Calculated properties

- α-cristobalite SiO₂(101) surface with 4.9 single silanol groups per nm², band of the bend of OH bonded to Hf and Si (one mode per cell) at the reacting site after the step O-HfBr3* + H2O → O-HfBr2(OH)* + HBr (earlier: HfBr4 binds at O-H and loses Br as HBr), slab model with a cell area of 1.6 nm²: DFT-PBEsol (remark: not checked against measurements; the product may have lower forms) I_IR per cell (E ⊥ surface) 99 km/mol